* a-SiO2 (4.1 OH/nm²), etch step (*O)3SiF + HCOOH(g) → (*O)2SiF(OCHO) + *OH (HCOOH breaking the Si-O back bond), site: Si, initial bonds: F 1.59 Å, O 1.60 Å, O 1.61 Å, O 1.63 Å, bond broken: 1.63 Å, cell area: 1.45 nm²: HSE06-D3(BJ)//r²SCAN+rVV10 with a ωB97M-V cluster correction (remark: r2SCAN+rVV10 missed its lab check on barriers; one patch of a glass that a learned potential made; one site of one small amorphous model; the reference surface relaxed to a lower form; the surface is metastable, as it has a lower form) activation energy from the adsorbed state 1.27 eV, ΔE‡ measured from the separated reactants 0.47 eV, reverse barrier 1.33 eV
* Si(110) covered by a monolayer of hydrogen (one atom bound to each uppermost Si), reaction Si-H* + PH3 → Si-PH2* + H2, lateral cell area: 1.25 nm²: r²SCAN+rVV10 (remark: this method missed its lab check on barriers) activation barrier from the adsorbed state 2.19 eV, transition-state energy referenced to the reactants at infinite separation 2.05 eV